MgCl<sub>2</sub> on PtS<sub>2</sub> (antiparallel heterobilayer, AbC BaC stacking), site order bottom to top, uppercase = anion, coherently strained layers
functional: r2SCAN+rVV10
remark: not checked against measurements
energy relative to AbC AcB stacking: -0.36 meV per unit cell
interlayer spacing between the facing atomic planes: 3.138 Å
electrostatic potential step (vacuum above minus below): 137.8 mV
interlayer shear mode of rigid layers: 18.3 cm-1
interlayer breathing mode of rigid layers: 36.4 cm-1
electron transfer from the lower layer to the upper: -3.49 ×10¹² cm⁻²